Simulation summary

Crystal & System & Method & Remark & Lowest principal value of the migration dipole tensor, P$_{saddle}$ − ⟨P$_{ground}$⟩ with the ground state averaged over its orientations (positive when it dilates the lattice) [eV] & Intermediate principal value of the saddle-point elastic dipole tensor relative to the orientation-averaged ground state (positive = expansive) [eV] & max. principal value of the migration dipole tensor, transition state minus orientational average of the ground state (> 0 for expansion) [eV] \\
\hline
m-HfO$_{2}$ & interstitial Br diffusion, path: the lowest for long-range travel within one plane, charge +1 & HSE & a rival form or path lies close; not checked against measurements & -7.4 & 11.8 & 26.4 \\